r²SCAN+rVV10 predicts that Mo(CO)6 adsorbed on a full inhibitor layer of thiophene (bound by thiophene → C4H3S* + ½ H2; 3.9 per nm²), less one molecule per cell, on clean TiN(100) (1.78 nm² cell) (remark: not checked against measurements) has a molecular adsorption energy (negative if bound) of -1.11 eV. optB88-vdW//r²SCAN+rVV10 predicts that the reaction RuO4 → RuO3* + O* at a full inhibitor layer of butanoic acid (bound by nPrCOOH → C4H7O2* + ½ H2; 6.3 per nm²), less one molecule per cell, on clean Ru(0001) (1.57 nm² cell) (remark: not checked against measurements; the inhibitors move aside, over an unknown barrier; the top may be a constrained point on the way into the layer) has a transition-state energy (relative to the separated reactants) of -0.19 eV and a shift of the transition-state energy by the inhibitor (inhibited less uninhibited surface, each at its best site) of 4.37 eV. transition-state theory on optB88-vdW//r²SCAN+rVV10 predicts that bis(cyclopentadienyl)ruthenium adsorbed on (101) surface of α-cristobalite SiO2 with 4.9 Si–H bonds per nm² (1.63 nm² cell, gas at 10 Pa) (remark: not checked against measurements) has a log10 of the equilibrium fractional coverage by the intact molecule, ignoring reactions (250 °C) of -7.4. ωB97M-V//r²SCAN+rVV10 gives tricarbonyl(trimethylenemethane)ruthenium adsorbed on a full inhibitor layer of (dimethylamino)trimethylsilane (bound by SiMe3(NMe2) + H* → SiC3H9* + C2H7N; 3.3 per nm²) on OH/H-terminated Si0.5Ge0.5(100) (Si-OH and Ge-H on every dimer, alternating from side to side along the row) (1.22 nm² cell) (remark: not checked against measurements; one random arrangement of the alloy) a molecular adsorption energy (negative if bound) of -0.53 eV. transition-state theory on rev-vdW-DF2//r²SCAN+rVV10 predicts that the reaction C5H14NSi* → CH2* + C4H12NSi* at a full inhibitor layer of (dimethylamino)trimethylsilane (bound by SiMe3(NMe2) → SiC5H14N* + ½ H2; 2.0 per nm²) on clean W(110) (1.48 nm² cell) (remark: r2SCAN+rVV10 missed its lab check on layers' densities and losses; the products may lie far above their lowest places; with estimated vibrations) has a log10 of the reverse rate constant in s⁻¹ (250 °C) of 9.2. transition-state theory on rev-vdW-DF2//r²SCAN+rVV10 gives MoO2Cl2 adsorbed on a full inhibitor layer of benzoic acid (bound by PhCOOH → C7H5O2* + ½ H2; 2.0 per nm²), less one molecule per cell, on bare Mo(110) (1.54 nm² cell, gas at 10 Pa) (remark: not checked against measurements; with estimated vibrations) a log10 of the equilibrium fractional coverage by the intact molecule, ignoring reactions (400 °C) of 0.0. transition-state theory on r²SCAN+rVV10 predicts that bis(ethylcyclopentadienyl)ruthenium adsorbed on a full inhibitor layer of butyl(dimethylamino)dimethylsilane (bound by SiMe2(nBu)(NMe2) → SiC8H20N* + ½ H2; 1.3 per nm²), less one molecule per cell, on bare Cu(111) (1.48 nm² cell) (remark: not checked against measurements; with estimated vibrations) has a Arrhenius activation energy of molecular desorption (250 °C) of 1.01 eV, a log10 of the prefactor of molecular desorption in s⁻¹ (250 °C) of 18.2, a log10 of the rate constant of molecular desorption in s⁻¹ (150 °C) of 6.2, a log10 of the rate constant of molecular desorption in s⁻¹ (250 °C) of 8.6 and a log10 of the rate constant of molecular desorption in s⁻¹ (350 °C) of 10.1. transition-state theory on optB88-vdW//r²SCAN+rVV10 predicts that the reaction O-H* + Ru(tmm)(CO)3 → O-Ru(CO)3(tmm·H)* (Ru(tmm)(CO)3 = tricarbonyl(trimethylenemethane)ruthenium) at a full inhibitor layer of bis(dimethylamino)dimethylsilane (bound by SiMe2(NMe2)2 + H* → SiC4H12N* + C2H7N; 2.0 per nm²) on amorphous MoO3 surface bearing 4.1 OH groups per square nanometer, a model of the native oxide on Mo metal (1.46 nm² cell, gas at 10 Pa) (remark: not checked against measurements; a structure isn't fully relaxed; from a constrained structure, not a true saddle; one patch of a glass that a learned potential made; with estimated vibrations) has a Arrhenius activation energy of the reaction from the adsorbed state (250 °C) of 1.48 eV, a log10 of the rate constant of the reaction from the adsorbed state in s⁻¹ (250 °C) of -1.1, a log10 of the reverse rate constant in s⁻¹ (250 °C) of 3.4 and a log10 of the forward rate per site in s⁻¹, ignoring the reverse reaction (250 °C) of -8.3.